Computed values

BaSrSn2Zn2Sb4 (Cm)
functional: DFT (r2SCAN)
mean separation ⟨d⟩ between barium and its 11 closest neighbors: 3.698 angstrom
mean separation ⟨d⟩ between strontium and its 11 closest neighbors: 3.675 angstrom

Ba₂Co₅Ge₄ (C2/m, no. 12)
functional: DFT (PBEsol)
mean separation ⟨d⟩ between barium and its 11 closest neighbors: 3.402 angstrom